{"formula": "Cu2AuSn", "sg": "Ama2", "xc": "r2SCAN", "resistivity times mean free path along worst axis [×10⁻¹⁶ Ω m²]": 13.4}
{"formula": "SrPd2Sn2", "sg": "I4/mmm, No. 139", "xc": "r2SCAN", "resistivity times mean free path along worst axis [×10⁻¹⁶ Ω m²]": 13.4}
{"formula": "Ca2ZnN", "sg": "Cmcm, No. 63", "xc": "r2SCAN", "resistivity times mean free path along worst axis [×10⁻¹⁶ Ω m²]": 430}
{"formula": "Rh13Al2", "sg": "P-1, No. 2", "xc": "r2SCAN", "resistivity times mean free path along worst axis [×10⁻¹⁶ Ω m²]": 15.9}
{"formula": "Y2Zn3Ga2", "sg": "C2/m, No. 12", "xc": "r2SCAN", "resistivity times mean free path along worst axis [×10⁻¹⁶ Ω m²]": 19.7}
{"formula": "Sr2IrPt3As4", "sg": "P-4m2, No. 115", "xc": "r2SCAN", "resistivity times mean free path along worst axis [×10⁻¹⁶ Ω m²]": 43.9, "spin polarisation of current [%]": 12}
{"formula": "LaAg2Zn9", "sg": "R-3m, No. 166", "xc": "r2SCAN", "resistivity times mean free path along worst axis [×10⁻¹⁶ Ω m²]": 25.1}
{"formula": "Sr2PdPtGa4", "sg": "Amm2, No. 38", "xc": "r2SCAN", "resistivity times mean free path along worst axis [×10⁻¹⁶ Ω m²]": 20.8}
{"formula": "Li3MnN2", "sg": "Cmcm, No. 63", "xc": "r2SCAN", "resistivity times mean free path along worst axis [×10⁻¹⁶ Ω m²]": 177}
{"formula": "CaFeNiGe2", "sg": "I-4m2, No. 119", "xc": "r2SCAN", "resistivity times mean free path along worst axis [×10⁻¹⁶ Ω m²]": 127}
{"formula": "Ba2Pd2Ga", "sg": "R-3m, No. 166", "xc": "r2SCAN+rVV10", "resistivity times mean free path along worst axis [×10⁻¹⁶ Ω m²]": 56.5, "spin polarisation of current [%]": 5}
{"formula": "LiAmO2", "sg": "Pnma, No. 62", "xc": "r2SCAN", "resistivity times mean free path along worst axis [×10⁻¹⁶ Ω m²]": 191, "spin polarisation of current [%]": 100}